Computed values

ZnGaPS [R3m, no. 160], temperature: 300, grain: 20 by r2SCAN+rVV10 => r2SCAN-BTE phonon thermal conductivity at room temperature, maximised over all directions 36.00 W/mK, κ<sub>L</sub> (avg., isotopically pure, 300 K, r2SCAN-BTE) 36.02 W/mK, four-phonon contribution to the total scattering rate of heat-carrying phonons at room temperature (BTE, r2SCAN) 11.6 %, phonon MFP at 50% of cumulative κ<sub>L</sub> at room temperature from the Boltzmann transport equation with r2SCAN 463.0 nm, r2SCAN phonon thermal conductivity in the a direction at room temperature from Boltzmann transport theory 33.45 W/mK, component of the lattice thermal conductivity tensor along b at room temperature (DFT-r2SCAN, BTE) 33.45 W/mK
Zr<sub>4</sub>AlC<sub>2</sub> [Cmcm, no. 63] by r2SCAN => proportion of the positive part of the thermal expansion coefficient α at room temperature cancelled by phonons with Grüneisen parameter γ < 0, from the r2SCAN functional 0.00 %, α<sub>V</sub>/3 at room temperature (r2SCAN, full QHA) 6.4 ×10⁻⁶ K⁻¹
Hf<sub>3</sub>N [R-3c, no. 167] by r2SCAN => calculated band gap E<sub>g</sub> 0.00 eV
Ga2Ge2S5 [Pna21] by a search for other structures (r2SCAN, from learned potentials' guesses) => energy of the lowest competing structure found in a search relative to this crystal 9 meV per atom
orthorhombic CaZrO3 [Pnma] by PBE0 (remark: without LO-TO splitting) => highest-frequency Γ mode without LO–TO splitting 783 1/cm
In<sub>4</sub>AsSe<sub>3</sub> [I4/mmm, no. 139] by r2SCAN+rVV10, for the best-conducting or the mean polarisation => first plasmon energy E<sub>p</sub> (best-conducting or mean polarisation) 1.83 eV
LiSrB3S6 [Cc] by r2SCAN+rVV10 => calculated E<sub>g</sub> (direct) 3.30 eV
CuPO<sub>3</sub>F (copper(II) monofluorophosphate) [P-1, no. 2] by HSE06+D3 => calculated E<sub>g</sub> (direct) 3.93 eV, crystal density 3.47 g cm⁻³, decomposition energy (negative if stable) 0 meV per atom